DFT results

Calculations on Pb2SnTiO6 [P4/mmm] with r2SCAN meta-GGA (remark: doubtful) yield an electron effective mass of 0.77 electron masses.
Calculations on lanthanum zirconate pyrochlore (+1.5% uniaxial deformation along [001]) with r2SCAN meta-GGA (remark: doubtful) yield a hole mass (harmonic mean over directions) of 0.829 m_e.
With r2SCAN meta-GGA, we obtain for Sc2AlN3 [P-3m1] (+2% uniaxial deformation along [11-20]) a calculated smallest direct gap of 1.744 eV.
With PET-OMat-S (machine-learned potential), we obtain for HfZrZn6 [I4mm] a shear modulus (Hill average) of 44.30 GPa, a Young's modulus (Hill average) of 114.7 GPa, an elastic constant C11 of 153.3 GPa, an elastic constant C12 of 48.91 GPa, an elastic constant C13 of 79.96 GPa and an elastic constant C33 of 113.5 GPa.